Computed values

Within HSE, CsAlTe2 (space group No. 15) is found to have an enthalpy of formation of -0.99 eV atom⁻¹.
La2Pd2Au3 (space group C2/m) was studied in DFT-LDA (remark: doubtful: it includes the strain energy of another functional's geometry), where its enthalpy of formation equals -0.74 eV atom⁻¹.